First-principles data

| Compound | Space group | System | Method | Remark | Result | lab value |
|---|---|---|---|---|---|---|
| 2H-WTe2 | P63/mmc | Bi substituting for Te, 1 in 16 | LDA | doubtful: it includes the strain energy of another functional's geometry | substitution energy 1.59 eV | - |
| Ag5Sn | C2/m | - | r2SCAN | - | volume per atom 18.3 A^3/atom | - |
| ordered Sb2Se0.5Te2.5 | R3m, No. 160 | - | r2SCAN+D4 | - | calculated largest spacing between adjacent energy levels near the Fermi level 0.274 eV; calculated HOMO-LUMO gap 0.274 eV | - |
| CaPtPdGa2 | P4/nmm | - | r2SCAN | - | mean density of states in a window of roughly ±0.4 eV centred on EF 0.453 states/eV per atom | - |
| TiCu9In2 | C2/m | - | HSE06 | - | mean density of states in a window of roughly ±0.4 eV centred on EF 0.396 states/eV per atom | - |
| YbCuSb2 | - | (100) film, about 13 Å thick | PBEsol | doubtful | mean density of states in a window of roughly ±0.2 eV centred on EF 1.125 states/eV per atom | - |
| C6Hf7N2Ta | Cm, No. 8 | - | r2SCAN | - | a 5.622 Å; cell length b 3.246 Å; length of lattice vector c 21.28 Å | - |
| LaO6SbSn(11-20) surface | P312, No. 149 | 5.3 Å film | HSE06 | - | calculated minimum direct band gap 3.998 eV | - |
| ordered AlAs0.25Sb0.75(11-20) surface | P3m1, No. 156 | 10.6 Å film | LAK | - | ionization energy 5.16 eV | - |
| AlCaLiN2 | P2_1/c, No. 14 | In-for-Ca substitution (InCa), 1 in 8 | r2SCAN | - | net spin magnetic moment per cell 1 Bohr magnetons; largest atomic spin magnetic moment 0.153 Bohr magnetons | - |
| S6TaW2 | Cm, No. 8 | neutral vacancy on the S sublattice (VS) (site 2 of 6), 27-atom cell | OFR2 | - | mean density of states in a window of roughly ±0.4 eV centred on EF 0.334 states/eV per atom | - |
| HfKO3(0 0 1) surface | C2/c, No. 15 | 8.3 Å film | HSE06 | doubtful: it includes the strain energy of another functional's geometry | surface formation energy 0.96 J/m^2 | - |
| Ir6NiGa5 | Immm | (001) surface, 12.7 Å film | r2SCAN | doubtful | work function 5.12 eV | - |
| CrRu5 | P-62m, No. 189 | - | PET-OMat-S (machine-learned potential) | - | formation energy from the elements 0.01 eV/atom | - |
| cubic rubidium hexafluorotitanate | Fm-3m, No. 225 | neutral vacancy on the Ti sublattice (VTi), 36-atom cell | TASK | - | net spin magnetic moment per cell 2 Bohr magnetons; largest atomic spin magnetic moment 0.670 Bohr magnetons | - |
| C2N4Ta3W3 | P3m1, No. 156 | - | HSE12s | - | mean density of states in a window of roughly ±0.4 eV centred on EF 0.136 states/eV per atom | - |
| AgCo2S4 | I4_1/amd, No. 141 | Pb-for-Ag substitution (PbAg), 1 in 4 | PBEsol | - | a 6.850 Å; length of lattice vector c 9.706 Å; avg. dopant–NN distance (4 neighbors) 2.540 Å; relative change in volume per atom 3.183 % | - |
| yttrium scandate(0 0 1) surface | Pnma, No. 62 | 5.4 Å film | HSE12 | - | electron affinity χ 1.90 eV | - |
| Ru2B3 | P63/mmc | - | PBEsol | - | mean density of states in a window of roughly ±0.4 eV centred on EF 0.208 states/eV per atom | - |
| Ag2Cu2S4Ti | I-42m, No. 121 | Hf-for-Ti substitution (HfTi), 1 in 4 | PBEsol | - | substitution energy 0.16 eV | - |
| N7Sc4Y3 | Imm2, No. 44 | Si-for-N substitution (SiN) (site 3 of 7), 1 in 14 | r2SCAN | - | substitution energy 6.10 eV | - |
| beta-NOTa | P2_1/c, No. 14 | - | N12 | - | calculated largest spacing between adjacent energy levels near the Fermi level 2.003 eV; calculated HOMO-LUMO gap 2.003 eV | band gap 2.29 eV |
| Cu6PdZn | P-6m2, No. 187 | Sn-for-Zn substitution (SnZn), 1 in 6 | PET-OMAD-S (machine-learned potential) | - | substitution energy 0.39 eV | - |
| Ag5Cu3 | Pmm2, No. 25 | - | r2SCAN | - | formation energy from the elements 0.07 eV/atom | - |